Computed values

According to optB88-vdW//rev-vdW-DF2, CH3NHCH2* dissociation to CH3NHCH* + H* at the (110) surface of molybdenum (remark: not checked against measurements) has a reaction energy relative to isolated adsorbed species, without coadsorbate interactions of -0.33 eV.

At the rev-vdW-DF2 level, the Sn_Ta defect 4.2 Å beneath the Si-terminated (10-12) surface of TaSi2 (remark: metastable, as a structure with a displaced host atom lies lower) shows a height of the tin atom over the uppermost atoms of the pristine surface of -4.00 Å, a Sn displacement from the ideal lattice site of 0.15 Å, a closest tin–silicon contact distance of 2.72 Å, a closest tin–tantalum contact distance of 3.03 Å, a partial charge on Sn from Bader analysis of 0.32 e and a maximum atomic displacement d_max in the host of 0.34 Å.

According to r2SCAN-D4//PBE0-D3(BJ), the gas-phase reaction Cu(nacnac)(PF3) → Cu(nacnac) + PF3 (nacnac: N,N'-dimethyl-2,4-pentanediiminato) (remark: this method missed its lab check) has a DH_298 (bond dissociation enthalpy) of 153.9 kJ mol⁻¹.

According to rev-vdW-DF2, the band of the Ge-H stretch of GeH bonded to Ge and two Si (one mode per cell) at the reacting site before the step Cl* + H* → HCl(g) (at two bonded surface atoms (Ge-Cl and Ge-H)) on otherwise hydrogen-terminated Si(110) surface (1.3 nm² surface cell) has a harmonic frequency of 1988 cm⁻¹.

According to DFT-PBEsol, the band of the scissor of NH2 bonded to N (mixed with the wag of NH2 bonded to N; one mode per cell) at the reacting site after the step N-MoF5* + N2H4 → N-MoF4(NHNH2)* + HF (earlier: MoF6 binds at N-H and loses F as HF; one surface proton had also moved) on NH2/NH-terminated β-Si3N4(0001) (6.0 NH2 nm⁻², 6.0 NH nm⁻²) (1.5 nm² surface cell) (remark: such values missed their lab check in r2SCAN+rVV10; the product may have lower forms) has a harmonic frequency of 1544 cm⁻¹.

At the detailed balance with unit sticking on rev-vdW-DF2 level, Cu(hfac)(vtms) adsorbed on Cu(111) (hfac: hexafluoroacetylacetonate, vtms: vinyltrimethylsilane, SiC5H12) (remark: this method missed its lab check on binding energies) shows a log10 of the thermal desorption rate constant k_des in s⁻¹ at 200 °C of 5.1, a log10 of the thermal desorption rate constant k_des in s⁻¹ at 300 °C of 7.3 and a log10 of the thermal desorption rate constant k_des in s⁻¹ at 400 °C of 8.7.

According to LAK on r2SCAN geometries, an In atom (bonded to 6 O; 2.50 Å from the defect) at interstitial H (charge +1; as a hydroxyl; nearest metals Zn at 2.3 Å, In at 2.4 Å, In at 2.5 Å, Zn at 2.6 Å and In at 3.0 Å) in amorphous mixed oxide of indium, gallium and zinc in the atomic proportions 5:1:6 (remark: such values missed their lab check, which had only other elements; a learned potential made the glass) has a ¹¹⁵In nuclear quadrupole coupling constant (C_Q) of -94 MHz.

According to PBE0-D3(BJ)//ωB97X-D3(BJ), the dissociative (e,2e) reaction of gas-phase YCl2I leading to neutral YClI and the Cl⁺ ion (remark: not checked against measurements) has an Eth (thermochemical, 0 K) of 18.23 eV.